First-principles data

Sc2WBiO8 (Cmmm) by PBEsol -> density of states within about 0.4 eV of the Fermi level 0.111 states/eV per atom, shear modulus (Hill average) 77.21 GPa, Young's modulus (Hill average) 201.4 GPa, Poisson's ratio (Hill average) 0.304, longitudinal speed of sound in a polycrystal 6.358 km/s, transverse speed of sound in a polycrystal 3.372 km/s
Ba2Ir3O9 (I23) by BLYP -> density of states within about 0.4 eV of the Fermi level 0.548 states/eV per atom